{"formula": "Sr4Sb3", "sg": "No. 220", "case": "neutral antimony antisite on the strontium site (Sb_Sr), cell size N_atoms = 28", "xc": "GGA-PBEsol", "density of states within about 0.4 eV of the Fermi level [states/eV per atom]": 0.589}
{"formula": "Mg2Cd4HgSe7", "sg": "No. 160", "case": "neutral mercury antisite on the magnesium site (Hg_Mg) (site 2 of 2), cell size N_atoms = 42", "xc": "HSE", "calculated widest gap near the Fermi level [eV]": 1.144, "calculated gap between filled and empty levels [eV]": 1.144}
{"formula": "ordered Sn0.5Ge0.125Si0.375", "sg": "No. 160", "case": "aluminum-on-tin substitution (Al_Sn) (site 1 of 4), sublattice concentration 1/16", "xc": "HSE", "density of states within about 0.4 eV of the Fermi level [states/eV per atom]": 0.107}
{"formula": "BeP2", "sg": "No. 15", "case": "antimony-on-phosphorus substitution (Sb_P) (site 2 of 5), Sb doping level: 3.12%", "xc": "HSE", "lattice constant a [Å]": 10.07, "lattice constant b [Å]": 10.07, "lattice constant c [Å]": 7.945, "mean distance from the doped site to its 4 nearest neighbours [Å]": 2.416, "change in volume per atom [%]": 1.723}
{"formula": "Hf2PSe", "sg": "No. 160", "case": "arsenic-on-phosphorus substitution (As_P), As doping level: 25%", "xc": "GGA-PBEsol", "density of states within about 0.4 eV of the Fermi level [states/eV per atom]": 0.585}
{"formula": "Au8Ag (110) surface", "sg": "No. 139", "case": "12.2 Å thick film", "xc": "LDA", "work function [eV]": 5.22}
{"formula": "MgSiPAs", "sg": "No. 24", "xc": "GLLB-SC", "electron effective mass [m_e]": 0.36}
{"formula": "ordered Ga0.8Al0.2Sb (100) surface", "sg": "No. 82", "case": "19.4 Å thick film", "xc": "WC", "ionization potential [eV]": 4.65}